Simulation summary

Compound	Functional	Remark	Result
reaction C2H5* → C2H4* + H* on Si-terminated ZrSi2(021) (axes c < a < b)	harmonic transition-state theory on r2SCAN+rVV10//rev-vdW-DF2	the same calculation in rev-vdW-DF2 missed its lab check on barriers	log10 of the forward rate constant in s⁻¹ at 200 °C -3.7; log10 of the forward rate constant in s⁻¹ at 300 °C -0.8; log10 of the forward rate constant in s⁻¹ at 400 °C 1.2; lg(k_rev/s⁻¹) at 300 °C, site-normalised, unit coverages 0.6
the reaction CH2CH(C)O* + O* → CHCH(C)O* + OH* on Mo(111)	harmonic transition-state theory on optB88-vdW//rev-vdW-DF2	the same calculation in rev-vdW-DF2 missed its lab check on barriers	log10 of the forward rate constant in site⁻¹ s⁻¹ at 200 °C and unit coverages -2.7; log10 of the forward rate constant in site⁻¹ s⁻¹ at 300 °C and unit coverages 0.0; log10 of the forward rate constant in site⁻¹ s⁻¹ at 400 °C and unit coverages 2.0; lg(k_rev/s⁻¹) at 300 °C, site-normalised, unit coverages 1.9
the reaction BHCl* → BH* + Cl* on Ru(0001)	harmonic transition-state theory on rev-vdW-DF2	this method missed its lab check on barriers	log10 of the forward rate constant in s⁻¹ at 200 °C 8.7; log10 of the forward rate constant in s⁻¹ at 300 °C 9.4; log10 of the forward rate constant in s⁻¹ at 400 °C 9.9; lg(k_rev/s⁻¹) at 300 °C, site-normalised, unit coverages 4.8
reaction Ru(C6H6)* → Ru(cyclo[CCHCHCHCHCH])* + H* on Ru/Si-terminated CsCl-type RuSi(110)	harmonic transition-state theory on rev-vdW-DF2	this method missed its lab check on barriers	log10 of the forward rate constant in s⁻¹ at 200 °C -4.2; log10 of the forward rate constant in s⁻¹ at 300 °C -1.3; log10 of the forward rate constant in s⁻¹ at 400 °C 0.7; lg(k_rev/s⁻¹) at 300 °C, site-normalised, unit coverages 9.3